Formula, Space group, Case, Functional, Volume [Å³ per atom]
GeNiPdSi, Pm, -, r2SCAN, 14.1
Ti3Ta3C4Si2, P3m1, +4.5% biaxial strain in the (10-10) plane, SevenNet-0 (machine-learned potential), 13.2
PbSb2Si, R3m, at 4 GPa, LDA, 26.7
ordered MgS0.5Se0.5, R-3m, -1.2% biaxial strain in the (11-20) plane, PBEsol+D3(BJ), 18.1